{"compound": "bare Ge(100) in the p(2×2) buckled-dimer reconstruction relative to OH-terminated amorphous SiO₂ (4.1 groups/nm²)", "system": "initial uptake of PCl3 with no inhibitor, gas-phase precursor at a pressure of 10 Pa", "method": "transition-state theory on HSE06-D3(BJ)//r2SCAN+rVV10 (no better than guessing on published processes)", "remark": "r2SCAN+rVV10 missed its lab check on sticking probabilities; first steps on ideal surfaces, not a film's selectivity; one patch of a glass that a learned potential made; the limits are for a further step that takes 1 s or no time; the slab has a lower form; this approach missed its lab check on selectivity; uptake on bare Ge may be too low", "lower bound on log10 of the uptake rate on bare germanium relative to SiO₂ at 500 °C": 8.7, "lower bound on log10 of the uptake rate on bare germanium relative to SiO₂ at 600 °C": 6.3, "high end of the range of log10(rate of uptake on adsorbate-free Ge / rate on SiO₂) at 500 °C": 9.7, "high end of the range of log10(rate of uptake on adsorbate-free Ge / rate on SiO₂) at 600 °C": 8.7}